Simulation summary

r2SCAN+rVV10 predicts that the (100) facet of SrZrSi2O7 (P21/c) has a surface energy of 1.10 J/m².
DFT-r2SCAN predicts that the (331) facet of LiTiPd6 (Fm-3m) has a surface energy of 1.69 J/m².